Formula; Space group; Functional; Result
Li2PtSb; F-43m, No. 216; r2SCAN; "average atomic basin volume of lithium from Bader analysis 3.4 Å^3; average atomic basin volume of platinum from Bader analysis 29.1 Å^3; average atomic basin volume of antimony from Bader analysis 26.8 Å^3"
Pt2AuGa4; C2/m; r2SCAN; "average atomic basin volume of platinum from Bader analysis 22.6 Å^3; average atomic basin volume of gold from Bader analysis 23.0 Å^3; average atomic basin volume of gallium from Bader analysis 13.8 Å^3"
Ca4AgZn; P4/mmm, No. 123; r2SCAN; "average atomic basin volume of calcium from Bader analysis 19.9 Å^3; average atomic basin volume of silver from Bader analysis 51.1 Å^3; average atomic basin volume of zinc from Bader analysis 52.2 Å^3"
Co3Zn2; R-3m, No. 166; r2SCAN; "average atomic basin volume of cobalt from Bader analysis 11.7 Å^3; average atomic basin volume of zinc from Bader analysis 11.8 Å^3"
BiTeO4; C2/c, No. 15; r2SCAN; "average atomic basin volume of bismuth from Bader analysis 20.2 Å^3; average atomic basin volume of tellurium from Bader analysis 11.1 Å^3; average atomic basin volume of oxygen from Bader analysis 13.9 Å^3"
La8AsP3Te4; R-3m, No. 166; r2SCAN+rVV10; "average atomic basin volume of lanthanum from Bader analysis 23.6 Å^3; average atomic basin volume of arsenic from Bader analysis 35.1 Å^3; average atomic basin volume of phosphorus from Bader analysis 33.4 Å^3; average atomic basin volume of tellurium from Bader analysis 42.1 Å^3"
skutterudite CoAs3; -; r2SCAN; "average atomic basin volume of cobalt from Bader analysis 11.4 Å^3; average atomic basin volume of arsenic from Bader analysis 19.1 Å^3"
LaZn2Ga2; I4/mmm, No. 139; r2SCAN; "average atomic basin volume of lanthanum from Bader analysis 22.9 Å^3; average atomic basin volume of zinc from Bader analysis 17.2 Å^3; average atomic basin volume of gallium from Bader analysis 20.1 Å^3"
V2Ni5Ir2; P-1, No. 2; r2SCAN; "average atomic basin volume of vanadium from Bader analysis 9.2 Å^3; average atomic basin volume of nickel from Bader analysis 11.1 Å^3; average atomic basin volume of iridium from Bader analysis 16.7 Å^3"
Zr2Ir3PtSi4; P-4m2; r2SCAN; "average atomic basin volume of zirconium from Bader analysis 14.1 Å^3; average atomic basin volume of iridium from Bader analysis 24.0 Å^3; average atomic basin volume of platinum from Bader analysis 20.3 Å^3; average atomic basin volume of silicon from Bader analysis 9.3 Å^3"
Sc2ZrSnN; P4/mmm, No. 123; r2SCAN; "average atomic basin volume of scandium from Bader analysis 11.6 Å^3; average atomic basin volume of zirconium from Bader analysis 16.5 Å^3; average atomic basin volume of tin from Bader analysis 35.6 Å^3; average atomic basin volume of nitrogen from Bader analysis 13.7 Å^3"
Ba4Se3Cl; I4/mmm, No. 139; r2SCAN+rVV10; "average atomic basin volume of barium from Bader analysis 29.1 Å^3; average atomic basin volume of selenium from Bader analysis 42.5 Å^3; average atomic basin volume of chlorine from Bader analysis 33.8 Å^3"
Ru2Al3; I4/mmm, No. 139; r2SCAN; "average atomic basin volume of ruthenium from Bader analysis 25.1 Å^3; average atomic basin volume of aluminum from Bader analysis 5.8 Å^3"
TaNi2Te2Se; P21/m, No. 11; r2SCAN+rVV10; "average atomic basin volume of nickel from Bader analysis 12.5 Å^3; average atomic basin volume of tantalum from Bader analysis 14.1 Å^3; average atomic basin volume of tellurium from Bader analysis 31.9 Å^3; average atomic basin volume of selenium from Bader analysis 26.8 Å^3"
ZnP4; P41212; r2SCAN; "average atomic basin volume of zinc from Bader analysis 12.9 Å^3; average atomic basin volume of phosphorus from Bader analysis 19.7 Å^3"
CaLaNiCu; Amm2, No. 38; r2SCAN; "average atomic basin volume of calcium from Bader analysis 15.4 Å^3; average atomic basin volume of lanthanum from Bader analysis 26.3 Å^3; average atomic basin volume of nickel from Bader analysis 24.8 Å^3; average atomic basin volume of copper from Bader analysis 26.4 Å^3"